Simulation summary

We ran DFT (r2SCAN) on Ga3AsSb2 (space group P3m1) and found that its bulk modulus is 58 GPa. We ran SevenNet-0 (machine-learned potential) on trigonal Cd₂Co₂Ge (space group P3̄m1) and found that its bulk modulus is 87 GPa. When orthorhombic BiPtTe (space group Pmn2₁) is calculated with DFT (PBEsol), the bulk modulus is 97 GPa. We ran PET-OMat-S (machine-learned potential) on orthorhombic Ni₂IrCoW₂Si₆ (space group Fmm2) and found that its bulk modulus is 172 GPa.